r²SCAN predicts that Ti2Zr4B3C in C2, no. 5 (using the Hf2Zr4B3C cell parameters) has a calculated energy gap of 0.0 eV.

PBE0 gives MgLaAgP2 in P3m1, no. 156 (using the MgLaAuP2 cell parameters) a calculated energy gap of 1.9 eV.

HSE predicts that La2IrAg in R3m, no. 160 (using the La2NiAg cell parameters) has a calculated energy gap of 0.0 eV.

GGA-PBEsol predicts that Rh2CdLi3 in Cmmm has a calculated energy gap of 0.0 eV.

HSE gives MgMnTeO6 in P312, no. 149 (remark: not the ground state) a calculated energy gap of 4.0 eV.

As measured, unstrained CdGeP2 (I-42d) has a band gap of 1.8 eV (0 K). HISS predicts that chalcopyrite CdGeP2 in I-42d (-1% biaxial strain in the (110) plane) has a calculated energy gap of 2.2 eV.

r²SCAN gives BaNiPF in P4/nmm (-1.6% biaxial strain in the (001) plane) a calculated energy gap of 0.0 eV.

r²SCAN predicts that TaRh2Al in I4/mmm, no. 139 has a calculated energy gap of 0.0 eV.